When CsKCd2Cl6 (Fm-3m) is calculated with MACE-MPA-0 (machine-learned potential), the shear modulus (Hill average) is 11.75 GPa, the Young's modulus (Hill average) is 30.66 GPa, the highest zone-centre vibration of the computed cell is 269.5 cm⁻¹, the Poisson's ratio (Hill average) is 0.305, the longitudinal speed of sound in a polycrystal is 3.517 km/s and the transverse speed of sound in a polycrystal is 1.863 km/s.
We ran DFT-LDA on Al(Ga)^{0} (site 4 of 4) in In3Ga4AlAs8 (Pm) (supercell of 32 atoms) and found that its calculated gap between filled and empty levels is 0.000 eV.
When Cd2ZnTe3 (Cmc21) is calculated with bond-order (force field), the bulk modulus is 43 GPa.
When the (10-10) surface of PtSb2 (P-3m1) (3.5 Å film) is calculated with PET-OMAD-S (machine-learned potential), the surface energy is 0.75 J/m2.
When Bi4O4IBr3 (Pm) is calculated with DFT (r2SCAN), the formation energy is -1.17 eV/atom.
We ran HSE06@PBE on a two-dimensional crystal of MoSSe (Cm) (2 layers thick) and found that its calculated smallest direct gap is 1.724 eV.
When the (110) surface of CsRbFCl (P4mm) (12.6 Å film) is calculated with DFT-LDA, the surface energy is 0.15 J/m2.
When Nb(Ta)^{0} in TaNb3N4 (C2) (relative to the pure elements, supercell of 32 atoms) is calculated with DFT (PBEsol), the formation energy is 0.01 eV.
We ran DFT (PBEsol) on the (11-20) WC-type WN surface (film thickness 4.3 Å) and found that its density of states within about 0.2 eV of the Fermi level is 0.647 states/eV per atom.
When the (0 0 1) surface of VO2(R) (film thickness 7.0 Å) is calculated with DFT (PBEsol), the density of states within about 0.2 eV of the Fermi level is 0.472 states/eV per atom, the spin polarisation near the Fermi level is 81.22 % and the largest spin moment on one atom is 0.916 μB.
When V(Ti)^{0} in TiWSi4 (F222) (relative to the pure elements, supercell of 36 atoms) is calculated with DFT (PBEsol), the formation energy is 3.20 eV.
When the (110) surface of TaMo2 (Fmmm) (6.6 Å film) is calculated with DFT (PBE), the surface energy is 3.12 J/m2.
We ran rev-vdW-DF2 on In3GaTe2SeS (Cm) and found that its energy of mixing from In4Te2SeS and Ga4Te2SeS in the Cm structure is -0.809 meV/atom.
When the (0 1 0) HfNb2TiC4 surface (C2/m) (film thickness 4.7 Å) is calculated with SevenNet-l3i5 (machine-learned potential), the surface energy is 3.12 J/m2.
We ran DFT (r2SCAN) on a (10-10) film of AgTiGe (about 12 Å thick (on the ordered crystal's own axes), with Tl for the outermost Ag) and found that its density of states within about 0.2 eV of the Fermi level is 0.533 states/eV per atom, its spin polarisation near the Fermi level is 50.98 % and its largest spin moment on one atom is 0.864 μB.
Experimentally, ZrC (Fm-3m) has a mean surface energy of 0.9 J/m². When the (001) surface of rock-salt ZrC (Fm-3m) (9.3 Å film) is calculated with PET-MAD-S 1.6 (machine-learned potential), the surface energy is 1.82 J/m2.
We ran DFT (PBE) on Br(S) (site 2 of 3) in a sheet of W2MoS3Se3 (1 out of 9) and found that its ionization potential is 3.92 eV.
When TlBiSeTe (R3m) is calculated with SevenNet-l3i5 (machine-learned potential), the formation energy is -0.38 eV/atom.
We ran PET-OMat-S (machine-learned potential) on WMoN2 (P3m1) and found that its formation energy is -0.39 eV/atom.
When Au3CuSn4 (C2/m) is calculated with PET-OMAD-S (machine-learned potential), the lowest optical phonon at the zone centre (negative if imaginary) is 39.08 cm⁻¹.
We ran DFT (PBEsol) on a (110) thin film of NiPt (around 8 Å thick, {100} surface in the parent cubic setting, substitutional Au on the outermost Pt sites) and found that its magnetic moment is 0.42 μB/atom.
Experiment gives SiC (phase not stated) a mean surface energy of 2.8 J/m² (ceramic). When the (11-20) SiC surface (R-3m) (film thickness 7.7 Å) is calculated with MEAM (force field), the surface energy is 3.38 J/m2.
We ran hybrid DFT (HSE06) on Cd substituting for Al (site 1 of 4) in Al4Se3S (P3m1) (1 in 16) and found that its calculated widest gap near the Fermi level is 1.450 eV, its calculated gap between filled and empty levels is 0.000 eV, its net spin moment of the cell is 0.973 μB and its largest spin moment on one atom is 0.082 μB.
When a two-dimensional crystal of TiOCl (Pmmn) (1L) is calculated with DFT-LDA (remark: doubtful: it includes the strain energy of another functional's geometry), the formation energy is -2.65 eV/atom.
We ran DFT (PBE) on the (010) surface of ZrTiO4 (P21212) (12.8 Å film) and found that its mean distance to the nearest neighbour is 1.919 Å, its distance between the film's outermost nuclei is 11.96 Å and its shortest distance between two atoms is 1.821 Å.
When ε-Ni3N is calculated with vdW-DF2, the density of states within about 0.4 eV of the Fermi level is 0.660 states/eV per atom.
We ran DFT (PBEsol) on the (11-20) BaAgAs surface (P63/mmc) (film thickness 9.1 Å) and found that its surface energy is 0.80 J/m2.
We ran SevenNet-0 (machine-learned potential) on Cl(S) (next to 3 W) in NbWS4 (P-6m2) (1 out of 16) (remark: doubtful: it includes the strain energy of another functional's geometry) and found that its substitution energy is 0.48 eV.
We ran optB86b-vdW on Sr2PdO3 (Immm) and found that its calculated widest gap near the Fermi level is 0.207 eV and its calculated gap between filled and empty levels is 0.207 eV.
When Ge5SiN8 (Pm) is calculated with revPBE+D3(BJ), the calculated widest gap near the Fermi level is 2.667 eV and the calculated gap between filled and empty levels is 2.667 eV.
We ran DFT (PBEsol) on the (1 0 0) Y3Au2 surface (P4/mbm) (film thickness 12.1 Å) and found that its density of states within about 0.2 eV of the Fermi level is 1.145 states/eV per atom.
We ran DFT (r2SCAN) on V(Si)^{0} in MgZnSiO4 (Imma) (supercell of 28 atoms) and found that its net spin moment of the cell is 4 μB and its largest spin moment on one atom is 0.416 μB.